Simulation summary

* Zr4Ni5Pt3Sn4 [P-43m, no. 215]: LDA density of states within about 0.4 eV of the Fermi energy 0.612 states/eV per atom
* Fe2Mn [C2/m, no. 12], +1.5% uniaxial strain along [010]: PBEsol density of states within about 0.4 eV of the Fermi energy 1.171 states/eV per atom, highest spin magnetic moment among all atomic sites 1.424 Bohr magnetons, energy relative to the unstrained structure 1.825 meV/atom, uniaxial stress σ (positive in tension) 3.824 GPa
* BaLuP2O8 [P-3m1, no. 164]: r2SCAN+D4 density of states within about 0.4 eV of the Fermi energy 0.777 states/eV per atom
* Cu5Co7 [P3m1, no. 156]: LDA density of states within about 0.4 eV of the Fermi energy 0.938 states/eV per atom, spin polarization around the Fermi energy -41.96 %, highest spin magnetic moment among all atomic sites 1.565 Bohr magnetons
* HfTi2Zn2Al2 [C2/m, no. 12], +2.25% biaxial strain in the (001) plane: HSE06 density of states within about 0.4 eV of the Fermi energy 0.505 states/eV per atom, energy relative to the unstrained structure 11.68 meV/atom, mean in-plane normal stress in the tension-positive convention 4.920 GPa
* W3ZrS6Te2 [Imm2, no. 44], +1% uniaxial strain along [001]: rVV10 density of states within about 0.4 eV of the Fermi energy 0.435 states/eV per atom, energy relative to the unstrained structure 0.943 meV/atom, uniaxial stress σ (positive in tension) 1.424 GPa
* Rb2NiF5 [P4/mmm], spins ferromagnetic: WC density of states within about 0.4 eV of the Fermi energy 0.212 states/eV per atom, spin polarization around the Fermi energy 11.20 %, highest spin magnetic moment among all atomic sites 0.095 Bohr magnetons
* CoPt2 [I4_1/amd, no. 141], no spin: optPBE-vdW density of states within about 0.4 eV of the Fermi energy 2.008 states/eV per atom
* PtBr2 [Pa-3, no. 205], on the lattice of PdBr2: HSE06 density of states within about 0.4 eV of the Fermi energy 0.419 states/eV per atom
* MgCdRh8Zn4Sn2 [I4/mmm, no. 139], on the lattice of MgCdRh8Zn4Ge2: LDA density of states within about 0.4 eV of the Fermi energy 0.340 states/eV per atom
* In5AlP3Sb3 [Amm2, no. 38], on the lattice of In5AlAs3Sb3: HSE03 (remark: doubtful: a control may not isolate what it is meant to, or may not be quite as described) density of states within about 0.4 eV of the Fermi energy 0.333 states/eV per atom
* TaSe5 [Cmcm], +0.5% biaxial strain in the (100) plane: optB88-vdW density of states within about 0.4 eV of the Fermi energy 0.355 states/eV per atom
* V3IrNi3Si5 [R3m, no. 160]: r2SCAN density of states within about 0.4 eV of the Fermi energy 0.425 states/eV per atom, spin polarization around the Fermi energy 5.77 %, highest spin magnetic moment among all atomic sites 0.982 Bohr magnetons
* Pt10CdIn [Cmmm, no. 65], -0.8% biaxial strain in the (001) plane: PBEsol density of states within about 0.4 eV of the Fermi energy 0.855 states/eV per atom, energy relative to the unstrained structure 1.510 meV/atom, mean in-plane normal stress in the tension-positive convention -1.811 GPa
* FeRuCu2O8 [I-4, no. 82]: r2SCAN density of states within about 0.4 eV of the Fermi energy 0.323 states/eV per atom, spin polarization around the Fermi energy 40.55 %, highest spin magnetic moment among all atomic sites 1.584 Bohr magnetons
* NbMoSe4 [P-3m1, no. 164]: GFN1-xTB (tight binding) (remark: doubtful: it relaxed to a cell whose proportions differ from the given one's by over 8%) density of states within about 0.4 eV of the Fermi energy 0.558 states/eV per atom